First-principles data

When In2AlGaO6 (R3) is calculated with DFT-LDA, the enthalpy of mixing ΔH$_{mix}$ from the R32 end members InGaO$_{3}$ and InAlO$_{3}$ is -1.627 meV/atom.